We ran DFT (PBEsol) on Si₅GeC₂Sn₂ in Cm and found that its mixing energy relative to Si₅Ge₃Sn₂ and Si₅C₃Sn₂ in the Cm structure is 6.543 meV/atom.